Crystal & System & Method & Remark & Result \\
\hline
O2 adsorbed on Ru(0001) precovered with 1.9 acac per nm² & 1.59 nm² cell, acac: acetylacetonate & r2SCAN+rVV10//rev-vdW-DF2 & the same calculation in rev-vdW-DF2 missed its lab check on clean surfaces; an adsorbed state may be short-lived & adsorption energy (negative if bound) -2.48 eV \\
H$_2$ on Al/Ni-terminated NiAl(110) with 7.5 preadsorbed Al(CH$_3$) per nm² & 0.94 nm² cell & optB88-vdW//rev-vdW-DF2 & the same calculation in rev-vdW-DF2 missed its lab check on clean surfaces & adsorption energy (negative if bound) -0.08 eV; change in adsorption energy from the clean surface (positive if weaker) -0.02 eV \\
SiH2(NHtBu)2 adsorbed on Si(100)-(2×1), with one H on each dimer atom & coverage 0.42 per nm², intact & rev-vdW-DF2//r2SCAN+rVV10 & not checked against measurements & adsorption energy (negative if bound) -0.51 eV \\
ZrCp(NMe2)3 adsorbed on 4H-SiC(0001), with one H on each top Si atom & coverage 1.02 per nm², intact & HSE06-D3//r2SCAN+rVV10 & not checked against measurements & adsorption energy (negative if bound) -0.81 eV \\